With r²SCAN, we obtain for intermetallic MnCo7 (space group P4/mmm) a density of states within about 0.2 eV of the Fermi level of 0.668 states/eV per atom, a spin polarisation near the Fermi level of -56.51 % and a largest spin moment on one atom of 3.204 μB.